First-principles data

formula, symmetry, system, functional, result
C40 TiSi2, -, dilute As solute, r2SCAN, heat of solution of As -0.30 eV; heat of solution of As at saturation 0.23 eV; change of volume by one atom of As 2.1 Å³
Mn1 O6 Sm2 Ti1, No. 14, -, r²SCAN+U+rVV10, bulk modulus 179 GPa